tetragonal CaAu2F8 (I422) was studied in r2SCAN, where its formation energy equals -2.1 eV per atom.
Sr2SnS4 (Ama2) was studied in r2SCAN+rVV10, where its formation energy equals -1.6 eV per atom.
Sc4TiN4 (I4/m) was studied in r2SCAN, where its formation energy equals -1.9 eV per atom.
Within r2SCAN, rhombohedral Cu3NbTeSe3 (R3m) is found to have a formation energy of -0.5 eV per atom.